DFT results

[r²SCAN] Cu₂Rh₄Sr₃ (No. 12): Rh 4d electron count per atom (filled states) = 8.6, occupied Rh 4d band centre relative to EF = -2.25 eV, Cu 3d electron count per atom (filled states) = 9.8, occupied Cu 3d band centre relative to EF = -2.61 eV
[r2SCAN+rVV10] Ga₄Te₃ (No. 58): Ga 4s electron count per atom (filled states) = 1.3, occupied Ga 4s band centre relative to the VBM = -5.82 eV, Ga 4p electron count per atom (filled states) = 1.8, Te 5s electron count per atom (filled states) = 1.7, occupied Te 5s band centre relative to the VBM = -11.45 eV, Te 5p electron count per atom (filled states) = 4.2
[r²SCAN] IrLa₅Ge₂N (No. 36): La 5d electron count per atom (filled states) = 1.9, occupied La 5d band centre relative to EF = -2.26 eV, La 4f electron count per atom (filled states) = 0.2, occupied La 4f band centre relative to EF = -1.86 eV, Ir 5d electron count per atom (filled states) = 8.0, occupied Ir 5d band centre relative to EF = -2.70 eV
[r²SCAN] Pt₅Rh₄Ti₄ (No. 87): Ti 3d electron count per atom (filled states) = 2.7, occupied Ti 3d band centre relative to EF = -2.71 eV, Rh 4d electron count per atom (filled states) = 8.3, occupied Rh 4d band centre relative to EF = -2.64 eV, Pt 5d electron count per atom (filled states) = 8.9, occupied Pt 5d band centre relative to EF = -4.03 eV
[r²SCAN] Nb₆BiS₈ (No. 147): Bi 6s electron count per atom (filled states) = 1.9, occupied Bi 6s band centre relative to EF = -11.12 eV, Bi 6p electron count per atom (filled states) = 2.7, occupied Bi 6p band centre relative to EF = -2.55 eV, Nb 4d electron count per atom (filled states) = 4.2, occupied Nb 4d band centre relative to EF = -3.13 eV
[r2SCAN+rVV10] C₁₁H₁₉NO₆ (No. 4): N 2p electron count per atom (filled states) = 3.9, occupied N 2p band centre relative to the VBM = -4.61 eV
[r²SCAN] Pb2B5O9Br (Pnn2): O 2p electron count per atom (filled states) = 4.9, occupied O 2p band centre relative to the VBM = -3.40 eV, Br 4p electron count per atom (filled states) = 5.4, occupied Br 4p band centre relative to the VBM = -1.63 eV
[r²SCAN] K2Ag2TeO6 (C2/m): Te 5p electron count per atom (filled states) = 1.2, occupied Te 5p band centre relative to the VBM = -5.68 eV, O 2p electron count per atom (filled states) = 5.0, occupied O 2p band centre relative to the VBM = -2.92 eV
[r²SCAN] LiPd2Tl (I4/mmm): Pd 4d electron count per atom (filled states) = 9.4, occupied Pd 4d band centre relative to EF = -2.73 eV, Tl 6s electron count per atom (filled states) = 1.4, occupied Tl 6s band centre relative to EF = -7.19 eV, Tl 6p electron count per atom (filled states) = 2.1, occupied Tl 6p band centre relative to EF = -2.99 eV
[r²SCAN] BaIr2Sn4 (Pnma): Sn 5p electron count per atom (filled states) = 2.7, occupied Sn 5p band centre relative to EF = -3.17 eV
[r2SCAN+rVV10] C₁₂H₉Cl₄NO₂ (No. 2): C 2p electron count per atom (filled states) = 2.6, occupied C 2p band centre relative to the VBM = -4.89 eV, H 1s electron count per atom (filled states) = 0.7, occupied H 1s band centre relative to the VBM = -4.37 eV, O 2p electron count per atom (filled states) = 4.6, occupied O 2p band centre relative to the VBM = -3.16 eV
[r²SCAN] RhSrC₂ (No. 76): Rh 4d electron count per atom (filled states) = 8.2, occupied Rh 4d band centre relative to EF = -2.39 eV, C 2p electron count per atom (filled states) = 3.3, occupied C 2p band centre relative to EF = -4.66 eV
[r²SCAN] Mg15Co (P-6m2): Co 3d electron count per atom (filled states) = 7.8, occupied Co 3d band centre relative to EF = -2.31 eV
[r²SCAN] Au₂Pd₇ (No. 162): Pd 4d electron count per atom (filled states) = 9.3, occupied Pd 4d band centre relative to EF = -2.33 eV, Au 5d electron count per atom (filled states) = 9.7, occupied Au 5d band centre relative to EF = -4.06 eV
[r²SCAN] SnTi₄N₂Se (No. 187): Ti 3d electron count per atom (filled states) = 2.8, occupied Ti 3d band centre relative to EF = -2.77 eV, Sn 5s electron count per atom (filled states) = 1.5, occupied Sn 5s band centre relative to EF = -7.83 eV, Sn 5p electron count per atom (filled states) = 2.9, occupied Sn 5p band centre relative to EF = -3.54 eV
[r²SCAN] Sc6C3S2 (C2/m): Sc 3d electron count per atom (filled states) = 1.8, occupied Sc 3d band centre relative to EF = -2.93 eV, C 2p electron count per atom (filled states) = 3.5, occupied C 2p band centre relative to EF = -2.30 eV, S 3p electron count per atom (filled states) = 4.8, occupied S 3p band centre relative to EF = -4.80 eV